Computed values

| Formula | System | Functional | ⟨r(Te–O_carboxyl)⟩ [angstrom] | d$_{avg}$(Te=O) [angstrom] | d$_{avg}$(Te–OH) [angstrom] | Number of hydrogen bonds donated to outer-sphere water molecules | no. of H-bonds accepted from outer H₂O |
|---|---|---|---|---|---|---|---|
| [TeO(C$_2$H$_3$O$_2$)(OH)$_4$]⁻(aq) | octahedral, singlet, ligand bound by 1 carboxyl O; ligand, in any protonation state: acetate | B3LYP-D4/C-PCM with 12 explicit outer waters | 2.161 | 1.865 | 1.971 | 3 | 7 |